Computed values

Q: What does Boltzmann equation in PET-MAD, on a structure that the potential relaxed and DFT didn't give for SnCaB$_{2}$O$_{6}$ in R$\bar{3}$ (temperature: 300)?
A: The mean lattice thermal conductivity at 300 K by the Boltzmann equation in a learned potential is 10.83 W/(m K), the lattice thermal conductivity in its best direction at 300 K by the Boltzmann equation in a learned potential is 12.33 W/(m K), the lattice thermal conductivity in its worst direction at 300 K by the Boltzmann equation in a learned potential is 7.83 W/(m K), the ratio of the best direction's lattice thermal conductivity to the worst's at 300 K by the Boltzmann equation in a learned potential is 1.58, the mean lattice thermal conductivity with one isotope of each element at 300 K by the Boltzmann equation in a learned potential is 11.12 W/(m K) and the mean width of the phonons, as a share of their frequency, at 300 K by the Boltzmann equation in a learned potential is 1.30 %.

Q: What does Boltzmann equation in PET-MAD, on a structure that the potential relaxed and DFT didn't give for Y$_{3}$LaO$_{6}$ in Ia$\bar{3}$ (temperature: 300)?
A: The mean lattice thermal conductivity at 300 K by the Boltzmann equation in a learned potential is 6.82 W/(m K), the lattice thermal conductivity in its best direction at 300 K by the Boltzmann equation in a learned potential is 6.82 W/(m K), the lattice thermal conductivity in its worst direction at 300 K by the Boltzmann equation in a learned potential is 6.82 W/(m K), the ratio of the best direction's lattice thermal conductivity to the worst's at 300 K by the Boltzmann equation in a learned potential is 1.00, the mean lattice thermal conductivity with one isotope of each element at 300 K by the Boltzmann equation in a learned potential is 6.83 W/(m K) and the mean width of the phonons, as a share of their frequency, at 300 K by the Boltzmann equation in a learned potential is 1.78 %.

Q: What does Boltzmann equation in PET-MAD, on a structure that the potential relaxed and DFT didn't give for CsAgIn2Te4 in C2/c (temperature: 300)?
A: The mean lattice thermal conductivity at 300 K by the Boltzmann equation in a learned potential is 0.33 W/(m K), the lattice thermal conductivity in its best direction at 300 K by the Boltzmann equation in a learned potential is 0.41 W/(m K), the lattice thermal conductivity in its worst direction at 300 K by the Boltzmann equation in a learned potential is 0.22 W/(m K), the ratio of the best direction's lattice thermal conductivity to the worst's at 300 K by the Boltzmann equation in a learned potential is 1.82, the mean lattice thermal conductivity with one isotope of each element at 300 K by the Boltzmann equation in a learned potential is 0.33 W/(m K) and the mean width of the phonons, as a share of their frequency, at 300 K by the Boltzmann equation in a learned potential is 4.60 %.

Task: estimate the Boltzmann equation in PET-MAD, on a structure that the potential relaxed and DFT didn't result for LiMgCuSn in F-43m (temperature: 300).
Answer: mean lattice thermal conductivity at 300 K by the Boltzmann equation in a learned potential 3.45 W/(m K), lattice thermal conductivity in its best direction at 300 K by the Boltzmann equation in a learned potential 3.45 W/(m K), lattice thermal conductivity in its worst direction at 300 K by the Boltzmann equation in a learned potential 3.45 W/(m K), ratio of the best direction's lattice thermal conductivity to the worst's at 300 K by the Boltzmann equation in a learned potential 1.00, mean lattice thermal conductivity with one isotope of each element at 300 K by the Boltzmann equation in a learned potential 3.50 W/(m K) and mean width of the phonons, as a share of their frequency, at 300 K by the Boltzmann equation in a learned potential 3.15 %

Q: What does Boltzmann equation in PET-OMat, on a structure that the potential relaxed and DFT didn't give for WTa$_{2}$EuS$_{6}$ in P6$_{3}$/mcm (temperature: 300)?
A: The mean lattice thermal conductivity at 300 K by the Boltzmann equation in a learned potential is 7.25 W/(m K), the lattice thermal conductivity in its best direction at 300 K by the Boltzmann equation in a learned potential is 9.59 W/(m K), the lattice thermal conductivity in its worst direction at 300 K by the Boltzmann equation in a learned potential is 2.59 W/(m K), the ratio of the best direction's lattice thermal conductivity to the worst's at 300 K by the Boltzmann equation in a learned potential is 3.71, the mean lattice thermal conductivity with one isotope of each element at 300 K by the Boltzmann equation in a learned potential is 7.49 W/(m K) and the mean width of the phonons, as a share of their frequency, at 300 K by the Boltzmann equation in a learned potential is 0.43 %.

Task: estimate the Boltzmann equation in PET-MAD, on a structure that the potential relaxed and DFT didn't result for Ba$_{3}$C$_{4}$N$_{2}$ in P2$_{1}$/c (temperature: 300).
Answer: mean lattice thermal conductivity at 300 K by the Boltzmann equation in a learned potential 1.98 W/(m K), lattice thermal conductivity in its best direction at 300 K by the Boltzmann equation in a learned potential 2.23 W/(m K), lattice thermal conductivity in its worst direction at 300 K by the Boltzmann equation in a learned potential 1.76 W/(m K), ratio of the best direction's lattice thermal conductivity to the worst's at 300 K by the Boltzmann equation in a learned potential 1.27, mean lattice thermal conductivity with one isotope of each element at 300 K by the Boltzmann equation in a learned potential 1.99 W/(m K) and mean width of the phonons, as a share of their frequency, at 300 K by the Boltzmann equation in a learned potential 4.28 %

Task: estimate the Boltzmann equation in PET-MAD, on a structure that the potential relaxed and DFT didn't result for LaScSiPO3N3 in C2 (temperature: 300).
Answer: mean lattice thermal conductivity at 300 K by the Boltzmann equation in a learned potential 6.22 W/(m K), lattice thermal conductivity in its best direction at 300 K by the Boltzmann equation in a learned potential 8.12 W/(m K), lattice thermal conductivity in its worst direction at 300 K by the Boltzmann equation in a learned potential 4.74 W/(m K), ratio of the best direction's lattice thermal conductivity to the worst's at 300 K by the Boltzmann equation in a learned potential 1.71, mean lattice thermal conductivity with one isotope of each element at 300 K by the Boltzmann equation in a learned potential 6.23 W/(m K) and mean width of the phonons, as a share of their frequency, at 300 K by the Boltzmann equation in a learned potential 1.24 %

Q: What does Boltzmann equation in PET-MAD, on a structure that the potential relaxed and DFT didn't give for HgLi$_{2}$SiTe$_{4}$ in I$\bar{4}$2m (temperature: 300)?
A: The mean lattice thermal conductivity at 300 K by the Boltzmann equation in a learned potential is 2.18 W/(m K), the lattice thermal conductivity in its best direction at 300 K by the Boltzmann equation in a learned potential is 2.37 W/(m K), the lattice thermal conductivity in its worst direction at 300 K by the Boltzmann equation in a learned potential is 1.78 W/(m K), the ratio of the best direction's lattice thermal conductivity to the worst's at 300 K by the Boltzmann equation in a learned potential is 1.33, the mean lattice thermal conductivity with one isotope of each element at 300 K by the Boltzmann equation in a learned potential is 2.21 W/(m K) and the mean width of the phonons, as a share of their frequency, at 300 K by the Boltzmann equation in a learned potential is 1.82 %.